Computed values

formula; method; remark; formation energy taking Rh(s), HF(g), PH3(g) and H2(g) as the reference states [eV]
adsorbed Rh(PF3) on Rh(100); RPBE//rev-vdW-DF2; "the same calculation in rev-vdW-DF2 missed its lab check; a ligand is bound by another atom than usual"; -1.29